Computed values

When As2TeSeS (P21/c, monoclinic) is calculated with optB86b-vdW, the ρ_calc is 4.92 g/cc and the decomposition energy ΔEd (compound minus competing phases) is 27 meV per atom.
When TiRuTeO7 (P21, monoclinic) is calculated with r2SCAN+rVV10, the ρ_calc is 5.98 g/cc, the decomposition energy ΔEd (compound minus competing phases) is 13 meV per atom and the energy of cohesion is 5.18 eV/atom.